DFT results

Task: estimate the B3LYP result for GaIn<sub>2</sub>AlAs<sub>4</sub> (P-42m) (remark: doubtful: it includes the strain energy of another functional's geometry).
Answer: energy of mixing ΔE<sub>mix</sub> (reference states: In<sub>3</sub>GaAs<sub>4</sub> and Al<sub>3</sub>GaAs<sub>4</sub>, both in space group P-43m) 9.400 meV atom⁻¹